{"formula": "Mn2SnSiO6", "sg": "Cmmm", "xc": "r2SCAN+U+rVV10", "calculated min. direct gap [eV]": 0.35}
{"formula": "CsSr₄YAs₄", "sg": "P2₁/c", "xc": "DFT-r2SCAN", "calculated min. direct gap [eV]": 1.31}
{"formula": "SiI₃ (0001) surface", "sg": "R3̄", "xc": "DFT-r2SCAN", "E_vac − E_VBM [eV]": 6.69}
{"formula": "SrSnN2", "sg": "R-3m", "xc": "DFT-r2SCAN", "ΔE (chalcopyrite − this phase) [meV atom⁻¹]": -80}
{"formula": "Ag₂HfGeO₅", "sg": "P4₁", "xc": "DFT-r2SCAN", "magnetization M [μB/atom]": 0.00}
{"formula": "U₃N₅", "sg": "R3̄m", "xc": "DFT-r2SCAN", "magnetization M [μB/atom]": 0.38}
{"formula": "BaCaGe₂O₆", "sg": "C2/c", "case": "spin-unpolarized", "xc": "DFT-r2SCAN", "mean atomic volume [Å³/atom]": 15.2}
{"formula": "BeB₉O₁₃(OH)₃", "sg": "P1", "xc": "DFT-HSE06", "calculated E_gap [eV]": 9.59}
{"formula": "NiIr2O5", "sg": "Pmn21", "xc": "r2SCAN+U", "magnetization M [μB/atom]": 0.00}
{"formula": "Al₂NbVTe₆", "sg": "P1", "xc": "r2SCAN+rVV10", "site magnetic moment (max.) [Bohr magnetons]": 2.46, "μ_0M [T]": 0.03, "magnitude of the spin polarization at the Fermi level [%]": 10, "energy gain of the FM state over the most stable alternative spin configuration [meV per magnetic atom]": -7}
{"formula": "CuBi", "sg": "R3̄", "xc": "DFT (LDA)", "magnetization M [μB/atom]": 0.00}
{"formula": "Ca₁₁Fe₂O₁₄", "sg": "P3̄m1", "xc": "r2SCAN+U", "calculated E_gap [eV]": 1.66}